First-principles data

TaP (I41md) by vdW-DF-cx (remark: doubtful: it includes the strain energy of another functional's geometry) => E_form -1.0 eV per atom
In2PSb (R-3m) by PBEsol (remark: doubtful: it includes the strain energy of another functional's geometry) => E_form 0.0 eV per atom
Pt2SiGe (Pmc21) by r²SCAN+SOC (remark: doubtful: it includes the strain energy of another functional's geometry) => E_form -0.5 eV per atom
hexagonal Ni2P by PET-OMat-S (machine-learned potential) => E_form -0.5 eV per atom [observed: formation enthalpy = -44 kcal/mol (298 K)]
tetragonal TiVO4 (No. 119) by PBE => E_form -2.6 eV per atom
trigonal W3TiSi2C6 (No. 157) by WC (remark: doubtful: it includes the strain energy of another functional's geometry) => E_form 0.3 eV per atom
monoclinic MnFe2Co2Ni7 (No. 10) by MACE-MPA-0 (machine-learned potential) => E_form -0.1 eV per atom
hexagonal TaN (No. 194) by PET-OMat-S (machine-learned potential) => E_form -1.0 eV per atom [observed: TaN (hexagonal): formation enthalpy = -251 kJ/mol (298 K)]